r2SCAN+rVV10 run on In₅Te₆ (C2/m) finished: elastic modulus c11 = 70.4 GPa, elastic modulus c12 = 27.1 GPa, elastic modulus c13 = 29.7 GPa, elastic modulus c22 = 77.7 GPa, elastic modulus c23 = 30.9 GPa, elastic modulus c33 = 69.9 GPa
r2SCAN+rVV10 run on Y₃Sb₂As (I4/mmm) finished: elastic modulus c11 = 125 GPa, elastic modulus c12 = 61.7 GPa, elastic modulus c13 = 21.1 GPa, elastic modulus c33 = 170 GPa, elastic modulus c44 = 32.2 GPa, elastic modulus c66 = 74.6 GPa
r2SCAN+U run on SrCrF₆ (R3̄) finished: elastic modulus c15 = -11.8 GPa
r2SCAN run on Pd₂GeO₆ (Pnnm) finished: elastic modulus c11 = 183 GPa, elastic modulus c12 = 113 GPa, elastic modulus c13 = 139 GPa, elastic modulus c22 = 416 GPa, elastic modulus c23 = 146 GPa, elastic modulus c33 = 376 GPa
r2SCAN run on Sc₂ZnAl₃ (Fmmm) finished: elastic modulus c44 = 77.7 GPa, elastic modulus c55 = 81.3 GPa, elastic modulus c66 = 81.7 GPa
r2SCAN run on Hf2TiSe4 (C2/m) finished: elastic modulus c11 = 123 GPa, elastic modulus c12 = 36.9 GPa, elastic modulus c13 = 48.5 GPa, elastic modulus c22 = 126 GPa, elastic modulus c23 = 43.7 GPa, elastic modulus c33 = 136 GPa
r2SCAN+rVV10 run on C₁₄H₁₁N₂O₁₁Tb (P1̄) finished: elastic modulus c45 = 0.7 GPa, elastic modulus c46 = 0.9 GPa, elastic modulus c56 = -6.4 GPa
r2SCAN run on MnRh₃S₄ (P4̄3m) (remark: elastically unstable) finished: elastic modulus c11 = 96.7 GPa, elastic modulus c12 = 34.8 GPa, elastic modulus c44 = -5.1 GPa